Crystal; Space group; Functional; Energy difference E(lowest other structure found) − E(crystal) [meV/atom]
Hf3TiN; C2/m; a search for other structures (r2SCAN, from learned potentials' guesses); -53
DyLiRb2Br6; Fm-3m; a search for other structures (r2SCAN+rVV10, from learned potentials' guesses); -10
VTaC; P3m1; a search for other structures (r2SCAN, from learned potentials' guesses); -24
Zn2AuMg; Cmcm; a search for other structures (r2SCAN, from learned potentials' guesses); -65
Sn2CaBa; Cmcm; a search for other structures (r2SCAN, from learned potentials' guesses); -14
Al2Sr3O6; R-3; a search for other structures (HSE06, from learned potentials' guesses); -33
SiSe; Cmc2_1; a search for other structures (r2SCAN+D4, from learned potentials' guesses); 17
W5Ta; Cmmm; a search for other structures (r2SCAN, from learned potentials' guesses); 0.0